Simulation summary

Calculations on SbScTe [No. 129] with G0W0 from r2SCAN yield an inelastic mean free path (IMFP) of 5 eV electrons from G₀W₀ of 1.6 nm.
With G0W0 from r2SCAN, we obtain for Y2Te3S2 [Cmcm] (start: r²SCAN) an inelastic mean free path (IMFP) of 5 eV electrons from G₀W₀ of 1.8 nm.